Calculated properties

At the HSE06 hybrid DFT level, P_Si–Hᵢ in α-quartz O₂Si (charge +1, spin 1/2, about C1 symmetry, nucleus: O with 1 P at 1.55 Å and 1 Si at 1.69 Å, 1.55 Å from the atom with the most spin) (remark: this charge is never the stable one) shows a smallest-magnitude principal value of the ¹⁷O hyperfine tensor of -0.26 MHz, a ¹⁷O HFC principal value Aii (second largest in magnitude) of -1.37 MHz, an oxygen-17 hyperfine interaction tensor eigenvalue farthest from zero of -62.1 MHz and an A_iso^core(¹⁷O) of 16.2 MHz.

According to HSE06 hybrid DFT, In_Hf–V_O in m-HfO₂ (charge -2, spin 1/2, on the O site with 3 Hf at a mean 2.08 Å, about C1 symmetry, nucleus: O with 3 Hf at 2.04 to 2.14 Å, 3.78 Å from the atom with the most spin) has a smallest-magnitude principal value of the ¹⁷O hyperfine tensor of -8.41 MHz, a ¹⁷O HFC principal value Aii (second largest in magnitude) of -8.53 MHz, an oxygen-17 hyperfine interaction tensor eigenvalue farthest from zero of -11.9 MHz and an A_iso^core(¹⁷O) of 0.70 MHz.

According to HSE06 hybrid DFT, a N_O center in ordered Hf₀.₅Zr₀.₅O₂ (Pc, no. 7) (polar orthorhombic phase, Hf and Zr in alternate (001) planes, charge 0, spin 1/2, on the O site with 2 Hf and 1 Zr at a mean 2.11 Å, about C1 symmetry, nucleus: O with 2 Hf at 2.04 to 2.16 Å and 1 Zr at 2.15 Å, 2.67 Å from the atom with the most spin) (remark: this charge is never the stable one) has a smallest-magnitude principal value of the ¹⁷O hyperfine tensor of -7.53 MHz, a ¹⁷O HFC principal value Aii (second largest in magnitude) of -7.59 MHz, an oxygen-17 hyperfine interaction tensor eigenvalue farthest from zero of -30.1 MHz and an A_iso^core(¹⁷O) of 6.07 MHz.

At the HSE06 hybrid DFT level, a Ni_Ga center in β-Ga₂O₃ (charge 0, spin 1/2, on the Ga site with 6 O at a mean 2.00 Å, about C1 symmetry, nucleus: O with 3 Ga at 1.88 to 2.13 Å and 1 Ni at 1.89 Å, 1.89 Å from the atom with the most spin) shows a smallest-magnitude principal value of the ¹⁷O hyperfine tensor of 1.60 MHz, a ¹⁷O HFC principal value Aii (second largest in magnitude) of -9.50 MHz, an oxygen-17 hyperfine interaction tensor eigenvalue farthest from zero of -9.60 MHz and an A_iso^core(¹⁷O) of -4.52 MHz.